[RPBE//rev-vdW-DF2] SiCl4 on CoSi(100) (Co/Si termination) precovered by N,N′-diisopropylacetamidinate at 1.3 per nm², 1.56 nm² cell, iPr-amd: N,N'-diisopropylacetamidinate (remark: the same calculation in rev-vdW-DF2 missed its lab check on clean surfaces): E_ads (negative if bound) = 1.22 eV
[optB88-vdW//rev-vdW-DF2] CO2 adsorbed on Al/Co-terminated CoAl(110) precovered with 6.6 CO per nm², 0.91 nm² cell (remark: the same calculation in rev-vdW-DF2 missed its lab check on clean surfaces; the layer rearranges into a higher form than its reference, and a lower one may exist): E_ads (negative if bound) = -0.69 eV, adsorption energy relative to that on the clean surface (positive = destabilized) = 0.22 eV
[optB88-vdW//rev-vdW-DF2] CH3CH2I on CO/Rh(111) at a precoverage of 9.9 CO/nm², supercell area of 1.01 nm² (remark: the same calculation in rev-vdW-DF2 missed its lab check on clean surfaces): E_ads (negative if bound) = -0.94 eV, adsorption energy relative to that on the clean surface (positive = destabilized) = 0.39 eV
[r2SCAN+rVV10] CH4 on hydroxylated α-Al2O3(0001) (5.1 terminal OH, 5.1 bridging OH per nm²), undissociated, 0.73 molecules/nm² (remark: not checked against measurements): adsorption energy E_ads (negative = exothermic) = -0.16 eV
[HSE06-D3//r2SCAN+rVV10] SiF4 on bare C-type (bixbyite) Y2O3(111), undissociated, 0.52 molecules/nm² (remark: not checked against measurements; at best metastable, as a reacted form is lower in r2SCAN+rVV10): adsorption energy E_ads (negative = exothermic) = -2.49 eV
[optB88-vdW//rev-vdW-DF2] RuOF4* on Al-precovered Ru(0001), 13.8 Al nm⁻², supercell area of 1.02 nm² (remark: the same calculation in rev-vdW-DF2 missed its lab check on clean surfaces; an adsorbed state may be short-lived; it may split as it lands): E_ads (negative if bound) = -8.08 eV, adsorption energy relative to that on the clean surface (positive = destabilized) = -3.40 eV
[rev-vdW-DF2] IrCl3 on NH/Ir(111) at a precoverage of 7.8 NH/nm², supercell area of 1.03 nm² (remark: this method missed its lab check on clean surfaces; the layer rearranges into a higher form than its reference, and a lower one may exist; an adsorbed state may be short-lived; the layer has a lower arrangement that the search missed): E_ads (negative if bound) = -4.21 eV
[RPBE//rev-vdW-DF2] AlI3 adsorbed on Al/Ni-terminated NiAl(110) precovered with 7.5 Cl per nm², 0.94 nm² cell (remark: the same calculation in rev-vdW-DF2 missed its lab check on clean surfaces; it may split as it lands): E_ads (negative if bound) = 0.07 eV
[r2SCAN+rVV10//rev-vdW-DF2] Ru(chd)(CO)3 adsorbed on Al-terminated RuAl(100) precovered with 6.2 CH3 per nm², 1.61 nm² cell, chd: 1,3-cyclohexadiene (remark: the same calculation in rev-vdW-DF2 missed its lab check on clean surfaces): E_ads (negative if bound) = -0.90 eV, adsorption energy relative to that on the clean surface (positive = destabilized) = 0.28 eV
[optB88-vdW//rev-vdW-DF2] adsorbed SiH4 on tetragonal MoSi2(112) (Si termination, 5.6 I/nm² preadsorbed), supercell area of 1.24 nm² (remark: the same calculation in rev-vdW-DF2 missed its lab check on clean surfaces; the surface itself rearranges; the search may have missed a lower arrangement of the layer): E_ads (negative if bound) = -0.30 eV, adsorption energy relative to that on the clean surface (positive = destabilized) = -0.03 eV
[RPBE//rev-vdW-DF2] SiH3N(CH3)2 adsorbed on Ni/Si-terminated NiSi(010) (axes b < a < c) (remark: the same calculation in rev-vdW-DF2 missed its lab check; some starts fell apart, so it may be short-lived): E_ads (negative if bound) = -0.40 eV, formation energy w.r.t. CH4(g) + NH3(g) + SiH4(g) + H2(g) = 1.73 eV
[ωB97M-V//r2SCAN+rVV10] atomic N adsorbed on amorphous Si2N2O with 1.7 NH2, 3.4 OH and 3.4 NH per nm², 0.85 adsorbates per nm² (remark: not checked against measurements; one small patch, and a learned potential made the glass; the surface is metastable, as it has a lower form; a bond of the surface opens): adsorption energy E_ads (negative = exothermic) = -2.67 eV, adsorption energy referenced to half a gas-phase N2 molecule = 2.34 eV
[optB88-vdW//rev-vdW-DF2] (CH3)2NNH2 adsorbed on Mo(110) precovered with 10.7 O per nm², 1.12 nm² cell (remark: the same calculation in rev-vdW-DF2 missed its lab check on clean surfaces; the layer rearranges into a higher form than its reference, and a lower one may exist; the layer has a lower arrangement that the search missed): E_ads (negative if bound) = -2.03 eV, adsorption energy relative to that on the clean surface (positive = destabilized) = -0.22 eV
[HSE06-D3//r2SCAN+rVV10] SiHCl3 on hydroxylated bixbyite In2O3(111) with 3.4 bridging OH per nm², undissociated, 0.56 molecules/nm² (remark: not checked against measurements): adsorption energy E_ads (negative = exothermic) = -1.66 eV
[rev-vdW-DF2//r2SCAN+rVV10] XeF2 adsorbed at the bare (10-10) facet of GaN, undissociated, 1.01 molecules/nm² (remark: not checked against measurements; at best metastable, as a reacted form is lower in r2SCAN+rVV10): adsorption energy E_ads (negative = exothermic) = -0.90 eV
[rev-vdW-DF2] AlCl3 on η2-CuAl(001), Al/Cu termination, axes chosen so that b < c < a (remark: this method missed its lab check): E_ads (negative if bound) = -2.21 eV, ΔE_f (vs. Al(s), HCl(g), H2(g)) = -5.22 eV
[HSE06-D3//r2SCAN+rVV10] Ti(NMe2)4 adsorbed on fluorinated β-Ga2O3(010), with 2.9 terminal F and 8.7 bridging F per nm², coverage 0.73 per nm², intact (remark: not checked against measurements; the surface is metastable, as it has a lower form): adsorption energy E_ads (negative = exothermic) = -3.42 eV
[RPBE//rev-vdW-DF2] cyclo[CH(SiH3)CHCHCHCH] adsorbed on Si-terminated Mo5Si3(110) (remark: the same calculation in rev-vdW-DF2 missed its lab check; some starts fell apart, so it may be short-lived): E_ads (negative if bound) = -0.39 eV, formation energy referenced to gas-phase SiH4, CH4 and H2 = 6.28 eV
[r2SCAN+rVV10//rev-vdW-DF2] Pt(CH2CHCH2)2_ads on platinum (111) (remark: the same calculation in rev-vdW-DF2 missed its lab check): E_ads (negative if bound) = -3.84 eV, ΔE_f (vs. Pt(s), CH4(g), H2(g)) = 4.53 eV
[RPBE-D3//r2SCAN+rVV10] H2 adsorbed on aminated monoclinic HfO2(001), with 3.8 bridging NH2 and 3.8 bridging OH per nm², coverage 0.95 per nm², intact (remark: not checked against measurements; the surface is metastable, as it has a lower form): adsorption energy E_ads (negative = exothermic) = -0.13 eV
[r2SCAN+rVV10] benzenamine adsorbed on clean GaP(110), undissociated, 0.80 molecules/nm² (remark: this method missed its lab check): adsorption energy E_ads (negative = exothermic) = -1.44 eV
[r2SCAN+rVV10] CoCp2 adsorbed on bare hexagonal La2O3(0001), undissociated, 0.83 molecules/nm² (remark: not checked against measurements): adsorption energy E_ads (negative = exothermic) = -0.78 eV
[optB88-vdW//rev-vdW-DF2] Cu(dmap)2 adsorbed on Al-terminated θ-CuAl2(001) precovered with 10.9 O per nm², 1.83 nm² cell, dmap: 1-dimethylamino-2-propoxide (remark: the same calculation in rev-vdW-DF2 missed its lab check on clean surfaces; the surface itself rearranges; the layer rearranges into a higher form than its reference, and a lower one may exist; an adsorbed state may be short-lived; it may split as it lands; the layer has a lower arrangement that the search missed): E_ads (negative if bound) = -4.43 eV
[r2SCAN+rVV10//rev-vdW-DF2] SiH3CH3 adsorbed on Si-terminated CoSi2(111) precovered with 3.4 (EtCp) per nm², 1.49 nm² cell (remark: the same calculation in rev-vdW-DF2 missed its lab check on clean surfaces; the layer has a lower arrangement that the search missed): E_ads (negative if bound) = -0.32 eV
[rev-vdW-DF2//r2SCAN+rVV10] CF2 on AlN(10-10) with NH2 on all top Al sites and H on all top N sites, one per site, undissociated, 1.08 molecules/nm² (remark: not checked against measurements; at best metastable, as a reacted form is lower in r2SCAN+rVV10): adsorption energy E_ads (negative = exothermic) = -1.10 eV
[ωB97M-V//r2SCAN+rVV10] CO2 on Ge(100)-(2×1) with each dimer atom capped by a single H, undissociated, 0.78 molecules/nm² (remark: not checked against measurements): adsorption energy E_ads (negative = exothermic) = -0.22 eV
[optB88-vdW//rev-vdW-DF2] N(CH3)3 on Al-terminated D0₂₃-ZrAl3(110) (remark: the same calculation in rev-vdW-DF2 missed its lab check): E_ads (negative if bound) = -1.20 eV, formation energy referenced to gas-phase CH4, NH3 and H2 = 1.42 eV
[r2SCAN+rVV10] NH2 on the GaAs(100) 2×2 reconstruction, As-dimer terminated, one H per dimer, undissociated, 0.78 molecules/nm² (remark: not checked against measurements; a self-trapped state could be lower; the gap nearly closes, so it's sensitive to the cell and method; at best metastable, as a reacted form is lower in r2SCAN+rVV10): adsorption energy E_ads (negative = exothermic) = -1.06 eV
[r2SCAN+rVV10] CF4 on hydroxyl-covered rutile SnO2 (110) with μ1-OH and bridging OH densities of 4.7 and 4.7 nm⁻², respectively, undissociated, 0.78 molecules/nm² (remark: not checked against measurements; depends on the slab's thickness): adsorption energy E_ads (negative = exothermic) = -0.27 eV
[rev-vdW-DF2//r2SCAN+rVV10] GaMe3 adsorbed on Si(111), with one OH on each top Si atom, undissociated, 0.87 molecules/nm² (remark: not checked against measurements; an idealized termination): adsorption energy E_ads (negative = exothermic) = -0.64 eV
[RPBE//rev-vdW-DF2] SiH3CH3 on Si-terminated tetragonal WSi2(112) with 14.5 preadsorbed Si atoms/nm², supercell area of 1.24 nm² (remark: the same calculation in rev-vdW-DF2 missed its lab check on clean surfaces; the surface itself rearranges; the layer rearranges into a lower form than its reference; an adsorbed state may be short-lived; the search may have missed a lower arrangement of the layer): E_ads (negative if bound) = -0.04 eV, adsorption energy relative to that on the clean surface (positive = destabilized) = -0.18 eV
[r2SCAN+rVV10//rev-vdW-DF2] adsorbed H2 on the Al-terminated (110) surface of Al3Ti at a preadsorbed Al coverage of 17.1 atoms nm⁻², supercell area of 1.4 nm² (remark: the same calculation in rev-vdW-DF2 missed its lab check on clean surfaces): E_ads (negative if bound) = -0.03 eV, adsorption energy relative to that on the clean surface (positive = destabilized) = 0.01 eV